ordered Ga0.8Al0.2P0.8As0.2 (I-4m2, no. 119) | DFT-r2SCAN | unit-cell parameter a: 3.891 Å | c lattice constant: 27.46 Å
BaCo2F6 (P-31m) | DFT-HSE06 | unit-cell parameter a: 5.448 Å | c lattice constant: 5.544 Å | crystal density: 4.301 g/cc | average nearest-neighbor distance: 2.115 Å | separation of the closest pair of atoms: 2.053 Å